First-principles data

Task: estimate the DD-PBE0 on r²SCAN geometries result for an extra Rh atom in amorphous Ga2O3 (charge +3, Fermi level at mid-gap, mean over cells' lowest sites) (remark: not checked against measurements; a learned potential made the glass).
Answer: solution energy with a gas-phase Rh atom as reference -4.63 eV

Task: estimate the r²SCAN+rVV10 result for one H2 molecule in GeO2 (amorphous) (deepest energy well in a single cell, centered 2.89 Å from the closest atom of the undisturbed matrix, with a closest contact of 2.75 Å between H and O) (remark: not checked against measurements; a learned potential made the glass).
Answer: insertion energy (from the gas phase, negative when bound) -0.15 eV and zero-point energy correction to the solution energy 0.08 eV

Q: What does PBEsol on r²SCAN geometries give for Nb on Ta's site in Ta4N3 [I4/mmm] (vacancy-ordered rock-salt structure, the lowest of the inequivalent sites) (remark: not checked against measurements)?
A: The solution energy of Nb relative to bulk Nb and bulk Ta is -0.21 eV.

Task: estimate the PBEsol on r²SCAN geometries result for La(Nb) in hexagonal NbSi2 [P6222] (remark: not checked against measurements).
Answer: solution energy of La relative to bulk La and bulk Nb 4.11 eV

Task: estimate the r2SCAN meta-GGA result for Cd(W) in cubic WN [Pm-3m] (Δμ_i ≤ 0 and vacancy E_f ≥ 0 as the only bounds on the rich limits, no limits from other compounds) (remark: not checked against measurements).
Answer: heat of solution of bulk cadmium at the W-rich limit 4.25 eV and heat of solution of bulk cadmium at the N-rich limit 3.29 eV

Task: estimate the r²SCAN+rVV10 on r²SCAN geometries result for an extra W atom in borosilicate glass with four B to 15 Si (charge state +2, E_F at midgap, averaged over the lowest-energy site of each cell) (remark: not checked against measurements; the glass is a bond-switching model).
Answer: heat of solution relative to bulk W 7.33 eV and solution energy with a gas-phase W atom as reference -1.03 eV

Task: estimate the r2SCAN meta-GGA result for Ag interstitial in a-TiB2 (optimized from starting points in the largest free-volume pockets, avg. over sites) (remark: not checked against measurements; a learned potential made the glass; the glass settled further at some sites).
Answer: heat of solution relative to bulk Ag 1.36 eV

Q: What does r²SCAN on r²SCAN+rVV10 geometries give for one Kr atom in TiSi2O6 (amorphous) (deepest energy well in a single cell, centered 3.21 Å from the closest atom of the undisturbed matrix, with a closest contact of 3.25 Å between Kr and O) (remark: not checked against measurements; a learned potential made the glass)?
A: The insertion energy (from the gas phase, negative when bound) is -0.04 eV.

Task: estimate the RPBE on rescaled r²SCAN geometries result for Cl(i) in hexagonal VN [P-6m2] (ground-state site, kick-out geometry with Cl on the N site, Cl neighbors: 6 V and 9 N, matrix N shifted off-lattice, Cl source gas: Cl2) (remark: not checked against measurements; the lowest interstitial has a host atom off its site, which may take a high barrier to reach; in the undisturbed crystal it would dissolve less, bind to vacancies much more strongly and perhaps move faster; the small cell strains the interstitial, raising its energy).
Answer: E_sol (no ZPE) 8.39 eV and dissolution energy with r2SCAN zero-point correction 8.46 eV

Task: estimate the r2SCAN meta-GGA result for one S atom captured by the Al monovacancy in tetragonal NbAl3 [I4/mmm] (lowest-energy V_Al site, S coordination: 4 Nb + 8 Al, incl. E_f(V_Al), μ_S from H2S with H2 released, μ_Al from pure Al) (remark: not checked against measurements).
Answer: E_sol (no ZPE) 2.06 eV and ZPE-corrected solution energy 1.97 eV

Q: What does PBE0-D3(BJ) on r²SCAN+rVV10 geometries give for one Ar atom in As2Se3 (amorphous) (deepest energy well in a single cell, centered 2.83 Å from the closest atom of the undisturbed matrix, with a closest contact of 3.26 Å between Ar and Se) (remark: not checked against measurements; a learned potential made the glass)?
A: The insertion energy (from the gas phase, negative when bound) is -0.03 eV.

Q: What does r2SCAN meta-GGA give for Ga on Nb's site in Nb2N [P-31m] (rich limits set by the pure elements or spontaneous vacancies, ignoring other compounds) (remark: not checked against measurements)?
A: The heat of solution of bulk gallium at the Nb-rich limit is 2.30 eV and the heat of solution of bulk gallium at the N-rich limit is 0.72 eV.

Task: estimate the DD-PBE0 on r²SCAN geometries result for Zn interstitial in a-La2O3 (charge state +2, E_F at midgap, averaged over the lowest-energy site of each cell) (remark: not checked against measurements; a learned potential made the glass; the glass settled further in some cells).
Answer: solution energy with a gas-phase Zn atom as reference -1.95 eV

Task: estimate the optB86b-vdW on r²SCAN geometries result for Si(i) in hexagonal ZrB2 [P6/mmm] (remark: not checked against measurements; may not be converged with the cell's size; it pushes an atom of B off its site).
Answer: heat of solution of Si from bulk silicon 7.23 eV

Q: What does PBEsol on r²SCAN geometries give for Pt(N) in orthorhombic MoN [Pnma] (Δμ_i ≤ 0 and vacancy E_f ≥ 0 as the only bounds on the rich limits, no limits from other compounds) (remark: not checked against measurements; the perfect host can distort, which makes this less sure)?
A: The heat of solution of bulk platinum at the Mo-rich limit is 4.84 eV and the heat of solution of bulk platinum at the N-rich limit is 5.91 eV.

Q: What does PBEsol on rescaled r²SCAN geometries give for Br trapped at a vacancy of W in WC [P-6m2] (Br next to 6 C and 2 W, including the vacancy's formation, Br taken from HBr with release of H2, removed W referred to the pure element) (remark: not checked against measurements)?
A: The E_sol (no ZPE) is 9.36 eV and the dissolution energy with r2SCAN zero-point correction is 9.36 eV.

Q: What does r2SCAN meta-GGA give for Mn(i) in orthorhombic Ni2Si [Pnma] (remark: not checked against measurements; it pushes an atom of Ni off its site)?
A: The heat of solution of Mn from bulk manganese is 3.37 eV.

Q: What does r2SCAN meta-GGA give for a substitutional vanadium impurity at the silicon site in cubic RuSi [Pm-3m] (Δμ_i ≤ 0 and vacancy E_f ≥ 0 as the only bounds on the rich limits, no limits from other compounds) (remark: not checked against measurements; the lone guest isn't fully relaxed)?
A: The heat of solution of bulk vanadium at the Ru-rich limit is 0.01 eV and the heat of solution of bulk vanadium at the Si-rich limit is 0.28 eV.

Task: estimate the optB86b-vdW on r²SCAN geometries result for Rh(i) in tetragonal Ta4N5 [I4/m] (remark: not checked against measurements).
Answer: heat of solution of Rh from bulk rhodium 2.90 eV

Task: estimate the PBEsol on r²SCAN geometries result for Os(Si) in cubic Mo3Si [Pm-3n] (remark: not checked against measurements).
Answer: solution energy of Os relative to bulk Os and bulk Si 2.01 eV

Task: estimate the PBEsol on r²SCAN geometries result for Cd(N) in cubic HfN [Fm-3m] (Δμ_i ≤ 0 and vacancy E_f ≥ 0 as the only bounds on the rich limits, no limits from other compounds) (remark: not checked against measurements).
Answer: heat of solution of bulk cadmium at the Hf-rich limit 6.89 eV and heat of solution of bulk cadmium at the N-rich limit 8.79 eV

Q: What does RPBE on r²SCAN geometries give for Re(Ta) in cubic TaC [Fm-3m] (Δμ_i ≤ 0 and vacancy E_f ≥ 0 as the only bounds on the rich limits, no limits from other compounds) (remark: not checked against measurements)?
A: The heat of solution of bulk rhenium at the Ta-rich limit is 1.94 eV and the heat of solution of bulk rhenium at the C-rich limit is 1.52 eV.

Task: estimate the PBEsol on r²SCAN geometries result for In(Ti) in cubic RuTi [Pm-3m] (Δμ_i ≤ 0 and vacancy E_f ≥ 0 as the only bounds on the rich limits, no limits from other compounds) (remark: not checked against measurements).
Answer: heat of solution of bulk indium at the Ru-rich limit -0.23 eV and heat of solution of bulk indium at the Ti-rich limit 1.28 eV

Q: What does r2SCAN meta-GGA give for Au(Ni) in cubic NiSi2 [Fm-3m] (Δμ_i ≤ 0 and vacancy E_f ≥ 0 as the only bounds on the rich limits, no limits from other compounds) (remark: not checked against measurements)?
A: The heat of solution of bulk gold at the Ni-rich limit is 2.20 eV and the heat of solution of bulk gold at the Si-rich limit is 1.86 eV.

Task: estimate the r2SCAN meta-GGA result for Mn(Zr) in cubic ZrC [Fm-3m] (remark: not checked against measurements).
Answer: solution energy of Mn relative to bulk Mn and bulk Zr 3.74 eV

Task: estimate the RPBE on rescaled r²SCAN geometries result for B(i) in cubic AuAl2 [Fm-3m] (lowest-energy site, B referenced to B2H6 with H2 as by-product) (remark: not checked against measurements; the lowest interstitial has a host atom off its site, which may take a high barrier to reach).
Answer: E_sol (no ZPE) 2.91 eV and dissolution energy with r2SCAN zero-point correction 2.54 eV

Task: estimate the optB86b-vdW on r²SCAN geometries result for Be on Os's site in OsAl [Pm-3m] (rich limits set by the pure elements or spontaneous vacancies, ignoring other compounds) (remark: not checked against measurements).
Answer: heat of solution of bulk beryllium at the Os-rich limit 0.75 eV and heat of solution of bulk beryllium at the Al-rich limit 0.02 eV

Task: estimate the RPBE on r²SCAN geometries result for Be(Ti) in hexagonal TiB2 [P6/mmm] (Δμ_i ≤ 0 and vacancy E_f ≥ 0 as the only bounds on the rich limits, no limits from other compounds) (remark: not checked against measurements; may not be converged with the cell's size).
Answer: heat of solution of bulk beryllium at the Ti-rich limit 4.10 eV and heat of solution of bulk beryllium at the B-rich limit 1.00 eV

Q: What does RPBE on r²SCAN geometries give for Re on Ti's site in TiSi2 [Fddd] (remark: not checked against measurements)?
A: The solution energy of Re relative to bulk Re and bulk Ti is 0.48 eV.

Task: estimate the r2SCAN meta-GGA result for Cr(i) in hexagonal NbN [P-6m2] (remark: not checked against measurements).
Answer: heat of solution of Cr from bulk chromium 7.82 eV

Task: estimate the RPBE on r²SCAN geometries result for Sn(Al) in cubic IrAl [Pm-3m] (remark: not checked against measurements).
Answer: solution energy of Sn relative to bulk Sn and bulk Al 3.16 eV

Task: estimate the rev-vdW-DF2 on r²SCAN+rVV10 geometries result for one Ne atom in Ta2O5 (amorphous) (deepest energy well in a single cell, centered 2.82 Å from the closest atom of the undisturbed matrix, with a closest contact of 2.83 Å between Ne and O) (remark: not checked against measurements; a learned potential made the glass).
Answer: insertion energy (from the gas phase, negative when bound) -0.04 eV